First-principles data

At the r2SCAN level, niobium incorporated on the silicon sublattice in β-silicon nitride (remark: this charge state isn't settled) shows a nearest-neighbour distance d_NN of Nb (neighbour: N), charge +1 of 1.91 angstrom, a Nb dopant offset from the lattice site at q = +1 of 0.13 angstrom, a nearest-neighbour distance d_NN of Nb (neighbour: N), charge 0 of 1.94 angstrom, a Nb dopant offset from the lattice site at q = 0 of 0.25 angstrom, a nearest-neighbour distance d_NN of Nb (neighbour: N), charge -1 of 1.98 angstrom and a Nb dopant offset from the lattice site at q = -1 of 0.36 angstrom.